CdZn4SeTe4 in Cm, Hg substituting for Cd, 1 in 5 by DFT-HSE06 => theoretical widest gap near the Fermi level 1.809 eV, theoretical gap between filled and empty levels 1.809 eV